DFT results

compound & space group & method & n(0) & high-frequency dielectric constant ε$_∞$ & optical constant n at 589 nm & long-wavelength birefringence & 589 nm birefringence & ν$_d$ \\
\hline
SrMg$_2$I$_6$ & C2/m, no. 12 & r²SCAN+rVV10 shifted to the HSE06 gap & 1.99 & 3.95 & 2.05 & 0.034 & 0.039 & 23 \\
SrCaZn$_2$F$_8$ & I$\bar{4}$, no. 82 & r²SCAN shifted to the HSE06 gap & 1.47 & 2.15 & 1.47 & 0.005 & 0.005 & 97 \\